First-principles data

(100)-oriented As1 La1 Pd1 Rh1 Sb1 surface [P4/nmm, tetragonal], 8.9 Å thick film by HSE06 -> work function φ 4.21 eV